When trigonal molybdenum sulfide selenide [P3m1] is calculated with r2SCAN+rVV10, the magnetization M is 0.00 μ_B/atom.
We ran r2SCAN+D4 on monoclinic tellurium dichloride [P2$_{1}$/m] and found that its average volume per atom is 29.5 A^3/atom.
When tetragonal HfCu$_{2}$Si$_{2}$ [I4/mmm] is calculated with DFT (PBEsol), the enthalpy of formation is -0.44 eV/atom.
When monoclinic GeSi$_{2}$O$_{6}$ [C2] is calculated with at 0 K, r2SCAN, the largest component of the clamped Pockels tensor is 0.89 pm/V, the clamped n³r along the optimal direction is 3.6 pm/V and the largest clamped electro-optic figure of merit n³r/ε with ε along the field is 0.73 pm/V.
We ran DFT (r2SCAN) on CsPbBiS3 [P21/m] and found that its high-frequency dielectric constant is 8.19.
When monoclinic ZnSe$_{2}$O$_{4}$ [C2] is calculated with r2SCAN+rVV10, the density is 4.05 g cm⁻³ and the cohesive energy E$_{c}$ is 3.54 eV/atom.
When cubic cesium hexachlorohafnate [Fm-3m] is calculated with DFT (r2SCAN), the average volume per atom is 32.1 A^3/atom.
When cubic sodium thioantimonate is calculated with DFT (r2SCAN), the high-frequency dielectric constant is 4.48.
When tetragonal TiGeO$_{4}$ [I4$_{1}$md] is calculated with DFT (r2SCAN), the high-frequency dielectric constant is 5.57, the minimum optical phonon frequency at q = 0 is 59 cm⁻¹, the maximum phonon frequency ω$_{max}$ at Γ (with NAC) is 834 cm⁻¹ and the average frequency ω$_{avg}$ of the polar lattice vibrations is 66 cm⁻¹.
When tetragonal CaPtN [P4/mmm] is calculated with r2SCAN+rVV10, from the optical spectrum, the Drude plasma frequency is 5.75 eV.
When tetragonal CoNiP [P4/nmm] is calculated with phonons alone in PBEsol, at 300 K, the electron λ$_{mfp}$(300 K) is 8.9 nm.
When orthorhombic Ca$_{2}$Cu [Pnma] is calculated with DFT (r2SCAN), the spectral width of the hyperbolic region is 0.00 eV, the C* value in CIELAB colour space is 10, the lightness in CIE L*a*b* colour space is 88, the a* is -2, the color coordinate b* is 10 and the minimum plasma frequency over polarization directions is 3.25 eV.
When tetragonal CaPtSi$_{3}$ [I4mm] is calculated with DFT (r2SCAN), the density is 6.04 g cm⁻³, the formation energy with respect to competing phases is 13 meV atom⁻¹, the cohesive energy E$_{c}$ is 5.03 eV/atom and the DOS at E$_{F}$ is 0.28 per eV per atom.
We ran hybrid DFT (HSE06) on cubic K$_{2}$Sn$_{2}$O$_{3}$ and found that its calculated electronic band gap is 1.74 eV.
When tetragonal ScCo$_{2}$B$_{2}$C [I4/mmm] is calculated with DFT (r2SCAN), the max. atomic moment is 0.91 μB, the volume magnetization μ$_{0M}$ is 0.00 T, the abs(P(E$_{F}$)) is 0.0 % and the energy by which FM order is favored over the best competing order is -28 meV per magnetic atom.
We ran hybrid DFT (HSE06) on rhombohedral TlYTe$_{2}$ [R3m] and found that its calculated electronic band gap is 0.98 eV.
When tetragonal CaZnBr$_{4}$ [I4$_{1}$/a] is calculated with r2SCAN+rVV10, the average volume per atom is 27.5 A^3/atom.
We ran DFT (PBEsol) on tetragonal YMg$_{2}$ [I4/mmm] and found that its density is 3.01 g cm⁻³ and its DOS at E$_{F}$ is 0.94 per eV per atom.
When orthorhombic MgSbAs [I2$_{1}$2$_{1}$2$_{1}$] is calculated with hybrid DFT (HSE06), the calculated minimum direct band gap is 1.40 eV and the density is 4.52 g cm⁻³.
We ran anisotropic Eliashberg theory in PBEsol on ZrTa2NbB4 [Pmm2] and found that its superconducting critical temperature T$_{c}$ (anisotropic Migdal–Eliashberg) is 0.0 K.
When cubic CsSrGaH$_{6}$ [F-43m] is calculated with r2SCAN+rVV10, the enthalpy of formation is -0.17 eV/atom.
When tetragonal K$_{2}$LiCaAg [P4/nmm] is calculated with DFT (r2SCAN), the calculated electronic band gap is 0.00 eV.
We ran r2SCAN+rVV10 on tetragonal InSn$_{2}$IBr$_{4}$ [I4/mcm] and found that its average volume per atom is 32.7 A^3/atom.
We ran anisotropic Eliashberg theory in PBEsol on cubic Ca$_{2}$Pd [Fm-3m] and found that its superconducting critical temperature T$_{c}$ (anisotropic Migdal–Eliashberg) is 0.0 K.